Calculated properties

* Pt4SnGe3Te4 (space group R3), temperature: 300, bands: hse06, carriers: holes, doping: 19: AMSET without the carriers' screening of phonons (r²SCAN's bands fitted to HSE06's, with spin-orbit coupling) AMSET-predicted Seebeck coefficient α at n_h = 10¹⁹ cm⁻³ and T = 300 K 294 μV K⁻¹, maximum p-type power factor at 300 K from AMSET 151.2 μW/(cm K²), p-type PF_max (AMSET, best axis, 300 K) 154.0 μW/(cm K²), thermoelectric power factor (PF) anisotropy ratio, best/worst axis, with hole doping optimized for the best axis (AMSET, T = 300 K) 1.1, p-type zT_max at 300 K for an assumed κ_lat 1.80
* Cs4Zn2PbSn (space group Pmmn), (101) surface: r2SCAN meta-GGA surface formation energy 0.23 J/m²